Simulation summary

LiCaSeCl (No. 160)
functional: PBEsol
static dielectric constant: 11

SbInS3 (No. 11)
functional: PBEsol
static dielectric constant: 47

Ga2BP3 (No. 36), under uniaxial strain of -0.75% in the [010] direction
functional: r2SCAN
static dielectric constant: 11

RbMgAgTe2 (I-4m2), -1% uniaxial strain along [001]
functional: PBEsol
static dielectric constant: 11

Y2NaAgS4 (No. 6)
functional: PBEsol
static dielectric constant: 16

GaSiO3 (No. 162), +0.75% [0001]/[11-20] shear strain
functional: r2SCAN
static dielectric constant: 8

Na2CdCl4 (No. 65)
functional: r2SCAN+D3(BJ)
static dielectric constant: 5

MgLa2SiO6 (I4/m), -1.2% biaxial strain in the (001) plane
functional: PBEsol
static dielectric constant: 24

Ca2ZnPAs (No. 36)
functional: PBEsol
remark: doubtful
static dielectric constant: 18

K2Li2SeS (No. 74)
functional: PBEsol
static dielectric constant: 8

Ba2LuBiO6 (No. 225)
functional: PBEsol
static dielectric constant: 42

Ca3PBr3 (No. 221), under uniaxial strain of -1% in the [001] direction
functional: PBEsol
static dielectric constant: 11

Na2SrPbCl6 (No. 146), +1.12% [11-20]/[1-100] shear strain
functional: PBEsol
static dielectric constant: 8

In2WO6 (No. 162)
functional: PBEsol
remark: doubtful: two programs disagree under PBEsol
static dielectric constant: 32

LiAgTaNbO6 (No. 146)
functional: PBEsol
static dielectric constant: 57

Li3PS4 (I-42m)
functional: r2SCAN
static dielectric constant: 7